r2SCAN+rVV10//rev-vdW-DF2 predicts that CHCCH(ads) on Cu(111) (remark: the same calculation in rev-vdW-DF2 missed its lab check) has a formation energy with CH4(g) and H2(g) as reference states of 5.35 eV.
PBEsol predicts that wurtzite ZnO with Cd on 25% of the cation sites ((0001) film at +1% biaxial strain, one quasi-random Zn36Cd12O48 cell) (remark: the same calculation in HSE06 missed its lab check) has a calculated VBM–CBM gap (counting any defect levels) of 0.3 eV.
CCSD(T)//PBE0-D3(BJ) gives the gas-phase reaction InCl2(OH) → InCl(OH) + Cl (remark: not checked against measurements) a bond dissociation enthalpy (BDE) at 298 K of 358.5 kJ/mol.
CCSD(T)//ωB97X-D3(BJ) gives the gas-phase dissociative electron attachment e⁻ + HfCpH2 → HfCpH + H⁻ (remark: not checked against measurements; a ground state's spin is unsure; a structure keeps a stray imaginary mode) a thermodynamic threshold (T = 0 K) of 2.40 eV.
PBEsol on HSE06 geometries predicts that C on N's site next to Ge on Si's site in β-Si3N4 (P63/m) (charge 0, spin 1/2, on the N site with 3 Si at a mean 1.73 Å, about Cs symmetry, nucleus: Ge with 3 N at 1.82 Å and 1 C at 1.86 Å, part of the defect, 1.86 Å from the atom with the most spin) (remark: the isotropic part lacks core polarization) has an a_iso(⁷³Ge) of 18.4 MHz and a ⁷³Ge axial hyperfine parameter b (defined by A∥ = a + 2b) of -0.72 MHz.
r2SCAN+rVV10 predicts that Mg-Zr co-doped wurtzite AlN with 16.7% Mg and 16.7% Zr on the cation sites (film orientation (0001), -3% biaxial strain, Al32Mg8Zr8N48 simulation cell, one quasi-random structure) has an effective coordination number of N of 3.8 and a mean bond length around N of 1.920 angstrom.
r2SCAN + Landauer transport predicts that interstitial O at the (8 -9 1 5)/(4 -3 -1 -15) asymmetric grain boundary (86°) of hcp Ru (site ranked 1 of 143 by stability with a machine-learned interatomic potential (1 = most stable), 0.97 solute atoms/nm²) (remark: this method missed its lab check on pure metals' clean boundaries) has a change in specific resistance relative to the clean grain boundary of 0.037 fΩ m², a specific resistance of 0.851 fΩ m², a mean probability of electron backscattering into the (8 -9 1 5) grain for incidence from that grain of 55.4 %, a mean probability of electron backscattering into the (4 -3 -1 -15) grain for incidence from that grain of 61.1 % and a Landauer conductance per unit cross-sectional area of 0.6844 ×10¹⁵ S/m².
r2SCAN+rVV10//rev-vdW-DF2 gives dissociation of adsorbed SiClI2 into SiClI* and I* on Si-terminated Mo3Si(110) (remark: not checked against measurements) a surface reaction energy ΔE, each adsorbate in its own cell of 0.04 eV.
PBE0-D3(BJ)//ωB97X-D3(BJ) gives the gas-phase dissociation ScCl2(NEtMe) → ScCl(NEtMe) + Cl (remark: not checked against measurements) a D_0 of 5.26 eV.
HSE06 on r2SCAN+rVV10 geometries predicts that La,Y-codoped polar orthorhombic (Pca2_1) HfO2 with La on 6.25% and Y on 6.25% of the cation sites and compensating vacancies on 3.12% of the O sites (zero stress, single Hf28La2Y2O62 SQS, lowest-energy unconstrained switching path found, 32 f.u. reversed) (remark: not checked against measurements) has a ferroelectric switching barrier of 9.6 meV per formula unit.
rev-vdW-DF2 predicts that CH3NH2 adsorbed on Si-terminated tetragonal WSi2(112) has a ΔZPE of adsorption of 0.09 eV, a net adsorbate charge (Bader partitioning of the electron density) of 0.01 e, an adsorbate-induced work function change, one adsorbate per 1.24 nm² of -1.09 eV and a top harmonic vibrational frequency of the adsorbed species of 3362 cm^-1.
r2SCAN+rVV10 predicts that an isolated slab with 6 metal-atom layers built from bulk P42/nmc HfO2 in the (101) orientation (indexed on a 3.6 × 3.6 × 5.2 Å cell, bare, doped with 1 Al for Hf and 1 F for O per 45 Å² cell, dopants in the middle layers) (remark: not checked against measurements; the doped film is only metastable) has a solution energy (taking up corundum and HF and giving off monoclinic HfO2 and H2O) of 0.085 eV per Al and a magnitude of the doping-induced change in the vacuum-level step of 0.18 eV.